Calculated properties

OFR2 gives tetragonal AlW3 (P4/mmm, No. 123) a volume of 15 Å³ per atom.